{"formula": "SrLaZn2Si2(11-20) slab", "sg": "No. 164", "case": "4.2 Å slab", "xc": "r²SCAN", "near-Fermi-level density of states (DOS, window half-width ≈ 0.2 eV) [states/eV per atom]": 0.992}